First-principles data

* trigonal ZrSn₂O₆ (P3̄1m, No. 162): PBEsol (remark: doubtful) reciprocal of the direction-averaged inverse hole effective mass 1.257 m0
* triclinic C₁₀H₆Cl₂N₂S₂ (P1̄, No. 2), P = 1 GPa: r2SCAN+D3(BJ) (remark: doubtful) reciprocal of the direction-averaged inverse hole effective mass 4.580 m0
* scheelite SrWO4 (I41/a), +3% uniaxial strain along [110]: AK13 (remark: doubtful) reciprocal of the direction-averaged inverse hole effective mass 3.228 m0
* triclinic C₁₀H₂₂MnN₄O₁₆P₄ (P1̄, No. 2): rev-vdW-DF2+U (remark: doubtful) reciprocal of the direction-averaged inverse hole effective mass 7.411 m0
* UCdO4 (R-3m): mBEEF reciprocal of the direction-averaged inverse hole effective mass 1.434 m0
* LaZrSbO6 (P312): vdW-DF-C09 (remark: doubtful) reciprocal of the direction-averaged inverse hole effective mass 2.708 m0
* rhombohedral NiAg₂Mn₂O₆ (R3, No. 146): PBEsol (remark: doubtful) reciprocal of the direction-averaged inverse hole effective mass 3.831 m0
* Sr2CdZnO2S2 (P3m1): rVV10 reciprocal of the direction-averaged inverse hole effective mass 0.562 m0, polycrystalline shear modulus in the Voigt-Reuss-Hill approximation 27.59 GPa, Hill-averaged Young's modulus 72.35 GPa, elastic tensor component C11 105.3 GPa, elastic tensor component C12 48.94 GPa
* ZrS₂, isolated sheet, using the SnS₂ cell parameters: LDA reciprocal of the direction-averaged inverse hole effective mass 0.246 m0
* rhombohedral Ca₂NbBiO₆ (R3, No. 146): MS2 reciprocal of the direction-averaged inverse hole effective mass 1.226 m0
* CsRbCa2Sb2 (P4mm): vdW-DF3-opt1 (remark: doubtful) reciprocal of the direction-averaged inverse hole effective mass 2.941 m0
* orthorhombic Sc₂Al₂B₃N₇ (Imm2, No. 44), using the Ga₂Al₂B₃N₇ cell parameters: TASK (remark: doubtful) reciprocal of the direction-averaged inverse hole effective mass 1.741 m0